Calculations on a complex of nitrogen on the boron site and magnesium at the boron position in hexagonal boron nitride (expt. lattice, Q = -1) with r2SCAN (remark: such values missed their lab check) yield a ΔEB(N 1s) w.r.t. perfect bulk (initial-state approx., 1 atom, 3.2 Å from defect center) of 0.35 eV. With r2SCAN, we obtain for a complex of sulfur at the nitrogen position and lithium at the aluminum position in wurtzite aluminium nitride (net charge -1 e) (remark: such values missed their lab check) an initial-state N 1s core-level binding energy shift relative to the pristine crystal, averaged over 2 atoms at 2.4 Å from the defect center (lower value of 2 inequivalent site types at that distance) of -1.67 eV, an initial-state ΔEB(N 1s) w.r.t. perfect crystal (one atom at r = 2.4 Å from defect center, higher-valued of 2 site types at this r) of -1.52 eV and a ΔEB(N 1s) w.r.t. perfect bulk (initial-state approx., 1 atom, 3.0 Å from defect center) of -0.53 eV.